Simulation summary

## Mo1 Nb1 W2 in P2/m, #10, (001)-plane biaxial strain: +1%
AM05 results
calculated band gap: 0.0 eV

## Cr1 S2 Se2 W1 in P3m1, #156, (0001)-plane biaxial strain: -2%
HSE06 results
calculated band gap: 0.9 eV

## Ba2 O6 Pb1 Zr1 in Fm-3m, #225
MACE-MPA-0 (machine-learned potential) results
volume: 16 Å³ per atom

## In6 S2 Se3 Te4 in Cm, #8
PBE+D3(BJ) results
density: 5.721 g/cm³
mean distance to the nearest neighbour: 2.648 Å
lattice constant a: 21.35 Å
lattice constant b: 4.188 Å
lattice constant c: 10.74 Å
β of the conventional cell: 114.8 °

## Mg1 O4 Sn1 Zn2 in Cm, #8
PBEsol results
density: 5.362 g/cm³
mean distance to the nearest neighbour: 1.998 Å
lattice constant a: 12.26 Å
lattice constant b: 3.357 Å
lattice constant c: 5.462 Å
β of the conventional cell: 111.4 °

## In4 N2 P1 Sb1 in Cm, #8, (001)-plane biaxial strain: -1%
r2SCAN results
density of states within about 0.2 eV of the Fermi level: 0.142 states/eV per atom
energy relative to the unstrained cell: 1.478 meV/atom
mean in-plane stress, positive in tension: -1.101 GPa

## Na2SeO3 in P321, +2.25% biaxial strain in the (0001) plane
LDA results
hole mass (harmonic mean over directions): 6.972 m_e

## Ni1 Pd1 Si1 in F-43m, #216, using the PtPdSi cell parameters
PET-OMat-S (machine-learned potential) results
remark: without LO-TO splitting
highest zone-center phonon: 274 cm⁻¹

## InGaAsSb in R3m
PET-OMat-S (machine-learned potential) results
lowest optical phonon at the zone centre (negative if imaginary): 40.90 cm⁻¹

## WTiO4 in Cmmm, -3% biaxial strain in the (100) plane
SevenNet-0 (machine-learned potential) results
remark: doubtful: it relaxed to a cell whose proportions differ from the given one's by over 8%
volume: 11 Å³ per atom

## Al2 Hf1 O6 Pb1 in R32, #155
SevenNet-0 (machine-learned potential) results
remark: without LO-TO splitting
highest zone-center phonon: 780 cm⁻¹

## hexagonal antiperovskite Ba3NBi
MACE-MPA-0 (machine-learned potential) results
lowest optical phonon at the zone centre (negative if imaginary): 18.45 cm⁻¹

## ferroelectric LiTaO3 in R3c
PBEsol results
remark: without LO-TO splitting
highest zone-center phonon: 907 cm⁻¹

## CuAu-ordered Al0.5Ga0.5N, (001)-plane biaxial strain: -1%
PBEsol results
volume: 11 Å³ per atom

## Bi1 Li2 O6 V1 in P4/m, #83
LDA results
volume: 11 Å³ per atom

## ordered ZnSe0.5S0.5 in P-4m2, #115, (001)-plane biaxial strain: +1%
Stillinger-Weber (force field) results
energy relative to the unstrained cell: 1.335 meV/atom
mean in-plane stress, positive in tension: 0.986 GPa